{"compound": "WNi2Au", "space_group": "P4/mmm", "method": "DFT-HSE06", "remark": "doubtful: it includes the strain energy of another functional's geometry", "formation enthalpy [eV/atom]": 0.16}
{"compound": "CuPt-ordered Ga2AsSb", "space_group": "R3m", "method": "PET-OMAD-S (machine-learned potential)", "formation enthalpy [eV/atom]": -0.19}
{"compound": "Ta2H", "space_group": "I41/amd", "lab value": "Ta2H (phase not stated): formation enthalpy -32.6 kJ/mol, or -0.113 eV/atom (single crystal, 298 K)", "method": "DFT-PBEsol", "formation enthalpy [eV/atom]": -0.14}
{"compound": "Na2Au2SnPbO4", "space_group": "C2", "method": "SevenNet-l3i5 (machine-learned potential)", "remark": "doubtful: it relaxed to a cell whose proportions differ from the given one's by over 8%", "formation enthalpy [eV/atom]": -0.97}
{"compound": "Sn2TiSe6", "space_group": "R-3", "method": "rVV10", "remark": "doubtful: it relaxed to a cell whose proportions differ from the given one's by over 8%", "formation enthalpy [eV/atom]": -0.50}
{"compound": "Zr2CuAl", "space_group": "I4/mmm", "method": "SCAN", "remark": "doubtful: it includes the strain energy of another functional's geometry", "formation enthalpy [eV/atom]": -0.31}
{"compound": "W2C", "space_group": "P-31m", "lab value": "W2C (hexagonal): formation enthalpy -26.4 kJ/mol, or -0.0912 eV/atom (298 K)", "method": "WC", "remark": "doubtful: it includes the strain energy of another functional's geometry", "formation enthalpy [eV/atom]": -0.07}
{"compound": "Hg2Cd2Se3Te", "space_group": "P-4m2", "method": "DFT-HSE06", "formation enthalpy [eV/atom]": -0.51}